First-principles data

trigonal Ga₆P₂AsSb₃ (space group P3m1) was studied in SevenNet-l3i5 (machine-learned potential), where its wavenumber of the lowest-lying optical phonon at the Brillouin zone centre (negative if imaginary) equals 29.59 cm^-1.
Within vdW-DF, tetragonal IrPd (space group P4/mmm) (remark: without LO-TO splitting) is found to have a highest Γ-point phonon frequency of 186 cm^-1.
monoclinic BaCu₂SiTe₃Se (space group Cm) was studied in HSE, where its calculated direct gap Eg,dir equals 1.219 eV and its directionally averaged hole effective mass (harmonic mean) equals 0.546 m_e.
trigonal GaInAsSb (space group P3m1) was studied in GGA-PBEsol, where its ΔHf equals -0.14 eV per atom.